DFT results

* monoclinic ordered Hg0.375Zn0.625S0.5Te0.5 (Pm, #6), antimony substitutional on tellurium (site 4 of 4), 1 of 8 replaced: HSE06 calculated energy gap between occupied and unoccupied states 0.000 eV
* tetragonal Ca1 Mg4 Pd2(001) surface (P4_2/mnm, #136), t_film = 6.6 Å: r2SCAN average nearest-neighbor distance 2.715 Å, separation of the film's two opposite outermost atomic planes 4.396 Å, shortest interatomic distance d_min 2.603 Å
* monoclinic Ag2 S3 Si1 (P2_1/c, #14), platinum substitutional on silver (4-fold site), 12.5% Pt substitution: r2SCAN total magnetic moment per cell 1 μ_B
* Au8 Sb1, (110)-cut slab, thickness ≈ 13 Å: HSE06 work function φ 4.9 eV
* thortveitite (Sc2Si2O7) (C2/m), H substituting for O (site 3 of 3), 1 in 21: HISS calculated largest Eg near the Fermi energy 5.835 eV, calculated energy gap between occupied and unoccupied states 1.614 eV, total magnetic moment per cell 1 μ_B, max. atomic spin moment ms 0.591 μ_B
* SrAg4Zn (P-6m2): r2SCAN volume 21 A^3/atom
* orthorhombic tellurium(IV) oxide(010) surface (Fdd2, #43), t_film = 13.2 Å: PBEsol IP 6.0 eV
* 2H-niobium(IV) sulfide: HSE06+D3(BJ) electronic DOS in a window of about ±0.4 eV centered on the Fermi energy 0.601 states/eV per atom
* Ba3TcO6 (C2/m), (010) surface, 9.0 Å film: r2SCAN electronic DOS in a window of about ±0.2 eV centered on the Fermi energy 0.568 states/eV per atom
* trigonal C1 N3 Nb2 V2 (P3m1, #156): SevenNet-l3i5 (machine-learned potential) lowest zone-centre optic mode frequency (negative when imaginary) 84.57 cm⁻¹
* tetragonal ordered In0.25Ga0.5Al0.25As (I-42m, #121), lead substitutional on gallium, 1 of 10 replaced: PBEsol substitution energy 1.5 eV
* monoclinic Ge1 Se1 Sn2 Te3 (Cm, #8): PBEsol longitudinal wave velocity of the polycrystalline aggregate 2.955 km/s, transverse elastic wave velocity in the polycrystal 1.531 km/s, elastic Debye temperature θD 165.7 K
* monoclinic Ge1 Sb2 Ti5 (C2/c, #15): r2SCAN electronic DOS in a window of about ±0.4 eV centered on the Fermi energy 0.798 states/eV per atom
* Cu3Au-type Pt3In, tungsten substitutional on indium, 1 of 8 replaced: r²SCAN+SOC substitution energy -0.1 eV
* monoclinic Bi1 O4 Y1 (C2/c, #15): HSE06 volume 13 A^3/atom
* hexagonal Fe3 Ta2 V1 (P6_3/mmc, #194), neutral tantalum vacancy, 36-atom supercell, referenced to the pure elements: PET-OMat-S (machine-learned potential) energy of formation 3.2 eV